stepwise complex formation [GeCl5(H2O)]⁻ + Cl⁻ ⇌ [GeCl6]²⁻ + H2O in water / ωB97M-V/SMD//B3LYP-D4 with 12 explicit outer waters plus a DLPNO-CCSD(T) correction found without them (remark: the same calculation in ωB97M-V/SMD missed its lab check; the method's mean absolute error on like measurements is 2.3 log units) / log10 of the association constant at 25 °C: -5.2
conversion of aqueous [Au(H2O)2]⁺ and C3H3N2⁻ into dissolved [Au(C3H4N2)(OH)] plus H2O, ligand, in any protonation state: pyrazole / PBE0-D3(BJ)/SMD//B3LYP-D4 with no outer waters (remark: the same calculation in ωB97M-V/SMD missed its lab check; the method's mean absolute error on like measurements is 8.8 log units) / log10 of the association constant at 25 °C: 29.6